{"formula": "reaction CoCp(CO)2* → CoCp(CO)* + CO* on Co/Si-terminated CoSi2(110)", "xc": "rev-vdW-DF2", "remark": "it probably has a faster way to split", "Co–C distance in the transition state, breaking bond [angstrom]": 2.19, "modulus of the imaginary harmonic frequency of the transition structure on a rigid slab [cm⁻¹]": 128, "net Bader charge of the adsorbate at the transition state [e]": -0.89, "E_ZPE(TS) − E_ZPE(IS) [eV]": -0.02}